First-principles data

Crystal; Symmetry; Theory; Ionization potential [eV]
(0 1 0) KTa3O8 surface; No. 63; r2SCAN meta-GGA; 6.05